Computed values

MACE-MPA-0 (machine-learned potential) gives W2IrPt (Pmm2, no. 25) (+3% uniaxial strain along [010], other dimensions held) an elastic strain energy of 23.07 meV per atom and a σ_uniaxial (tensile > 0) of 15.30 GPa. SevenNet-0+D3(BJ) (machine-learned potential) predicts that Sc2AsPO8 (I-4m2) (+1% uniaxial strain along [100]) has an elastic strain energy of 0.723 meV per atom and a σ_uniaxial (tensile > 0) of 2.050 GPa. revPBE gives HfTiO4 (I-4m2) (-2.4% biaxial strain in the (001) plane, other dimensions held) an elastic strain energy of 22.75 meV per atom and a mean in-plane normal stress in the tension-positive convention of -11.74 GPa. GGA-PBEsol predicts that RuCo2Si6 (P-3m1, no. 164) (+2% biaxial strain in the (11-20) plane) (remark: doubtful) has an elastic strain energy of 8.571 meV per atom. r²SCAN predicts that BST50 (BaSrTi2O6) (P4/mmm, no. 123) (-1.5% biaxial strain in the (110) plane, other dimensions held) has an elastic strain energy of 8.671 meV per atom and a mean in-plane normal stress in the tension-positive convention of -7.287 GPa. EAM (force field) predicts that AgAl (P-6m2) (+2% biaxial strain in the (0001) plane) (remark: doubtful: it relaxed to a cell whose proportions differ from the given one's by over 8%) has an elastic strain energy of 7.628 meV per atom and a mean in-plane normal stress in the tension-positive convention of 3.340 GPa. SevenNet-l3i5 (machine-learned potential) predicts that RhCo3 (P2_1/m, no. 11) (-1.5% biaxial strain in the (100) plane) has an elastic strain energy of 3.377 meV per atom and a mean in-plane normal stress in the tension-positive convention of -3.006 GPa. GGA-PBE gives cubic calcium fluoride (-1% biaxial strain in the (001) plane) (remark: doubtful: it includes the strain energy of another functional's geometry) an elastic strain energy of 6.191 meV per atom. PET-OMat-S (machine-learned potential) predicts that CdHgBe2S4 (P3m1, no. 156) (-0.75% uniaxial strain along [0001]) has an elastic strain energy of 0.475 meV per atom and a σ_uniaxial (tensile > 0) of -0.977 GPa. GGA-PBEsol gives SnSi11 (C222, no. 21) (-0.8% biaxial strain in the (001) plane) (remark: doubtful) an elastic strain energy of 1.715 meV per atom. PET-MAD-S 1.6 (machine-learned potential) gives pyrochlore yttrium pyrogermanate (+2.4% uniaxial strain along [111], other dimensions held) an elastic strain energy of 6.965 meV per atom and a σ_uniaxial (tensile > 0) of 8.143 GPa. MACE-MPA-0 (machine-learned potential) predicts that theta-alumina (C2/m, no. 12) (+2.4% uniaxial strain along [001]) has an elastic strain energy of 4.951 meV per atom and a σ_uniaxial (tensile > 0) of 6.708 GPa.